{"formula": "triclinic cesium silver lead chloride CsAgPb2Cl6", "sg": "P1", "xc": "r²SCAN+rVV10", "calculated bandgap [eV]": 3.21}